BaLaNiPd (Pmmn)
functional: r2SCAN+rVV10
magnetic moment: 0.00 μB per atom

Hf2SiSe2 (R-3m)
functional: r²SCAN
magnetic moment: 0.00 μB per atom

α-Zn2V2O7
functional: G0W0 from r2SCAN (with r2SCAN's spin-orbit coupling added)
calculated excess of the least direct gap over the band gap by G0W0 with spin-orbit coupling: 0.11 eV

MgIn10SnTe12Se6 (P1)
functional: r2SCAN+rVV10
bulk modulus: 23 GPa